Calculated properties

[RPBE ΔSCF on r2SCAN+rVV10 geometries] bare C54-phase TiSi₂(001), Cl atom (bonded to P; one of 3 alike) of intact adsorbed PCl3, coverage 0.64 × 10¹⁴ cm⁻² (remark: not checked against measurements; the thin slab distorts; the surface is metastable, as it has a lower form; at best metastable, as a reacted form is lower): Cl 2p3/2 binding energy shift relative to Cl bonded to P in gas-phase PCl₃ (work function of the adsorbate-free surface added) = -3.41 eV
[transition-state theory on r2SCAN+rVV10 with RPBE's prefactor] single In adatom at an A step (with a square microfacet) of Ni(111) (remark: this method missed its lab check on barriers): hopping rate per path for step descent at 25 °C = 2.6e+07 s⁻¹, hopping rate per path for step descent at 100 °C = 2e+08 s⁻¹, hopping rate per path for step descent at 250 °C = 2e+09 s⁻¹, hopping rate per path for step descent at 400 °C = 7e+09 s⁻¹
[B3LYP-D4/C-PCM] TS for Sn-O bond rupture in Sn(OH)F₂-OSn(OH)₃ (cluster model of SnO₂) by aqueous OH⁻, 3 further explicit waters, etchant at 1 mol/L, hydrolysis; at this point: Sn-O breaks: length of the Sn–O bond to the leaving group = 3.133 Å, imaginary frequency (absolute value) = 58 1/cm
[RPBE//rev-vdW-DF2] Ti(CH₃)Cl₃ on the Al-terminated (110) surface of Al₃Ti precovered with 17.1 H/nm², surface cell area 1.4 nm² (remark: the same calculation in rev-vdW-DF2 missed its lab check on clean surfaces; the search may have missed a lower arrangement of the layer): binding energy to the surface (negative if bound) = -0.10 eV
[HSE06 ΔSCF on r2SCAN+rVV10 geometries] amorphous InGaZnO4 with 6.9 OH per nm², O atom (in ClHInO; bonded to H and In, and to Ga of the surface; donating an H bond to O) of the adsorbed product of the step O-InCl2* + H2O → O-InCl(OH)* + HCl (earlier: InCl3 monomer binds at O-H and loses Cl as HCl), coverage 0.86 per nm² (remark: not checked against measurements; one small patch, and a learned potential made the glass; the surface is metastable, as it has a lower form; the product may have lower forms): ΔE_B(O 1s) relative to O bound to 2 H in H₂O(g) = -4.09 eV
[r2SCAN+rVV10] initially bare anatase TiO₂(001) surface at an adsorbed HF coverage of 10.9 nm⁻², 1.28 nm² surface cell (remark: a rebuilt layer, which a real surface needn't reach; from a provisional projection; the starting surface has a lower form): mean ICOHP of the intact Ti–O back bonds before modification, for surface Ti bonded to 1 F of the added atoms = -4.50 eV, ICOHP_avg,after of retained Ti–O back bonds for surface Ti coordinated by 1 added F = -4.61 eV
[r2SCAN+rVV10] free-standing (111) slab of polar orthorhombic (Pca21) Hf₀.₅Zr₀.₅O₂ with 10 cation layers, 4 H₂O adsorbed per side and 1 H⁺ moved to the negative side from the positive side for every 45 Å², alternately stacked Hf and Zr planes, polar direction parallel to c (remark: not checked against measurements): interlayer spacing between cation layers 7 and 8 (numbered from the positively polarized surface) = 2.949 Å, interlayer spacing between cation layers 8 and 9 (numbered from the positively polarized surface) = 2.947 Å, interlayer spacing between cation layers 9 and 10 (numbered from the positively polarized surface) = 2.940 Å
[HISS] an O vacancy with Mg in place of Hf beside it near the interface of amorphous HfO2 on amorphous SiO2, 0.3 Å into the amorphous HfO2 from interface 1 (remark: one site in one model; a metastable level in HSE06; the same calculation in HSE06 missed its lab check): E(-1/-2) − E_V, with E_V of amorphous HfO₂ = 4.23 eV
[PBE0-D3(BJ)//ωB97X-D3(BJ)] the reactant complex of the gas-phase protolysis TaI5 + (CH3)2NNH2 → Ta(CH3N(CH3)NH)I4 + HI, singlet (remark: not checked against measurements): enthalpy change from the free reactants at 298 K = -102.4 kJ/mol
[PBEsol + non-self-consistent spin-orbit coupling on rescaled r2SCAN geometries] WC (P-6m2), free-standing 1.28 nm thick (0001) film, 9 atomic layers, both faces W-terminated, with 6.8 F atoms/nm² adsorbed in an ordered layer on the top face, 300 K, current along [11-20] (remark: not checked against measurements): ballistic electrical conductance per unit width with a rigid -0.2 eV shift of the Fermi level = 6.04 G₀/nm, ballistic electrical conductance per unit width with a rigid -0.1 eV shift of the Fermi level = 6.24 G₀/nm, ballistic electrical conductance per unit width with a rigid +0.1 eV shift of the Fermi level = 6.21 G₀/nm, ballistic electrical conductance per unit width with a rigid +0.2 eV shift of the Fermi level = 6.24 G₀/nm
[r2SCAN+rVV10 with HSE06 band edges] MgZnSe2 (P-4m2), Cd on Mg's site, an ordered alloy: single stable charge state of the dopant = 0.00 e
[PW6B95-D3(BJ)//ωB97X-D3(BJ)] prereactive complex of the gas-phase abstraction Zr(N(CH₃)₂)4 + CH₃ → Zr(CH₃NCH₂)(N(CH₃)₂)3 + CH₄, multiplicity = 2 (remark: not checked against measurements): enthalpy change from the free reactants at 298 K = -11.5 kJ/mol
[LC-ωPBE-D3(BJ)/SMD//B3LYP-D4] oxalic-acid-induced rupture of the W-O linkage in the WO₂(OH)-OWO₂OH cluster (a model of WO₃) in aqueous solution, 3 added explicit waters, c(etchant) = 1 mol/L, via initial addition of the new group to the metal (remark: this method missed its lab check; the metal has fewer neighbors than in many solids, so may react far more easily than its film; the metal may hold too few waters; ωB97M-V's barriers on metals are below measured ones; forms with a further bridge, which can be much lower, were left out): activation free energy at 25 °C (largest rise from the reactants or any earlier minimum) = 39.7 kJ/mol, log10 of the Eyring rate constant per bond (s⁻¹) at 25 °C and 1 M etchant = 5.8
[HSE06] elemental silicon, Bi_Si-Cᵢ, most stable geometry for each charge state: relaxation volume for q = +1, E_F at the VBM = 24.2 Å^3, ΔV_rel (q = +1, E_F = E_C) = 21.4 Å^3, minimum dE_f/dε over defect orientations for biaxial tensile strain in the (001) plane, q = +1, E_F at the VBM = -271 meV/%, biaxial strain coefficient of the defect formation energy ((001) plane, tensile positive), highest value over all orientations, charge state +1, Fermi energy at the valence-band edge = -18 meV/%, lowest slope of formation energy vs. tensile strain among defect orientations, uniaxial stress along [110], charge +1, Fermi level at the valence band maximum = -147 meV/%, formation energy change per unit tensile strain under [110] uniaxial stress, highest value over orientations, q = +1, E_F at the valence band maximum = 31 meV/%
[rev-vdW-DF2//r2SCAN+rVV10] clean InAs(110) with adsorbed OH, molecularly adsorbed at 0.64 per nm² (remark: the same calculation in r2SCAN+rVV10 missed its lab check): ΔE_ads (negative means binding) = -2.34 eV
[DD-r2SCAN] CuAu-I ordered In₀.₅Ga₀.₅As (#115), S_As-Vac_In, atomically ordered alloy, global-minimum geometry for each charge state q (remark: not checked against measurements): relaxation volume for q = -2, E_F at the VBM = -26.8 Å^3, ΔV_rel (q = -2, E_F = E_C) = -58.7 Å^3, ∂E^f/∂ε_biax, (001) plane, tensile ε > 0, q = -2, E_F = VBM = 216 meV/%, minimum strain derivative of the defect formation energy over orientations, uniaxial tension along [100] of the tetragonal cell, charge state -2, Fermi level at the VBM = 104 meV/%, max. dE_f/dε over orientations (uniaxial stress ∥ [100], tetragonal cell, tensile ε > 0, q = -2, E_F = E_VBM) = 109 meV/%